| Compound | Case | Method | Remark | Energy relative to H on the surface [eV] |
|---|---|---|---|---|
| interstitial H in the subsurface of Al-terminated RuAl(100) | weakest-bound H at 9.8 atoms/nm² (7/cell), most stable subsurface site at depth ≤ 2.15 Å, others still adsorbed | r2SCAN+rVV10 on rescaled rev-vdW-DF2 geometries | the same calculation in rev-vdW-DF2 missed its lab check on pure metals | 0.87 |
| subsurface H_i in TiSi₂(111) (C54 phase, Si termination) | axes a < b < c, the most weakly bound atom of an adsorbed layer of 10.3 H atoms/nm² (7 per cell), with the others left on the surface, most stable site up to 2.15 Å deep | r2SCAN+rVV10 on rescaled rev-vdW-DF2 geometries | the same calculation in rev-vdW-DF2 missed its lab check on pure metals; the clean surface is partly reconstructed; the layer reconstructs the surface, and other reconstructions may be lower | 0.68 |
| H at a subsurface interstitial site of Pt(111) | weakest-bound H at 14.8 atoms/nm² (7/cell), most stable subsurface site at depth ≤ 2.15 Å, others still adsorbed | BEEF-vdW on rescaled rev-vdW-DF2 geometries | the same calculation in rev-vdW-DF2 missed its lab check on pure metals | 0.60 |
| interstitial H in the subsurface of Si-terminated PtSi(011) | axes b < a < c, 1.3 H atoms/nm², most stable site up to 2.37 Å deep | rev-vdW-DF2 | this method missed its lab check on pure metals; a host atom moved far off its site; reference state: run without spin, though it may be magnetic | 1.54 |
| subsurface H (interstitial) at stepped Mo(321) | weakest-bound H at 14.4 atoms/nm² (8/cell), most stable site at 2.15–4.3 Å depth, others still adsorbed | BEEF-vdW on rescaled rev-vdW-DF2 geometries | the same calculation in rev-vdW-DF2 missed its lab check on pure metals | 1.04 |
| subsurface interstitial H under the Ir(111) surface | the most weakly bound atom of an adsorbed layer of 10.3 H atoms/nm² (6 per cell), with the others left on the surface, most stable site 2.15 to 4.3 Å deep | rev-vdW-DF2 | this method missed its lab check on pure metals | 1.41 |
| interstitial H in the subsurface of Al-terminated Al₃Ta(110) | weakest-bound H at 10.0 atoms/nm² (7/cell), most stable subsurface site at depth ≤ 2.15 Å, others still adsorbed | rev-vdW-DF2 | this method missed its lab check on pure metals | 0.66 |
| H at a subsurface interstitial site of Ru(0001) | weakest-bound H at 10.5 atoms/nm² (6/cell), most stable site at 2.15–4.3 Å depth, others still adsorbed | RPBE on rescaled rev-vdW-DF2 geometries | the same calculation in rev-vdW-DF2 missed its lab check on pure metals; reference state: metastable, as a structure with another adatom moved lies lower | 0.85 |